Compound & Space group & Theory & Remark & Energy of mixing from SrSbP and SrSbBi in the P4/nmm structure [meV/atom] \\
\hline
Sr$_{4}$Sb$_{4}$BiP$_{3}$ & I4mm & MACE-MPA-0 (machine-learned potential) & doubtful: the cell and its end members may not have kept one structure & 32.76 \\